Calculated properties

| crystal | space group | case | functional | remark | substitution energy [eV] |
|---|---|---|---|---|---|
| Al4Zr2C5 | R-3m | Cl substituting for C (next to 3 Al and 3 Zr), 1 in 20 | r²SCAN | - | -0.1 |
| Ba2MgAl2As4 | No. 2 | substitutional Ag on the Mg site (Ag_Mg), 1 of 4 replaced | GGA-PBEsol | doubtful | 1.6 |
| kotulskite (PdTe) | P63/mmc | Se substituting for Te, 1 in 16 | GGA-PBEsol | - | 0.3 |
| scheelite-type BaWO4 | I41/a | Fe substituting for W, 1 in 4 | vdW-DF2 | doubtful: it includes the strain energy of another functional's geometry | 6.0 |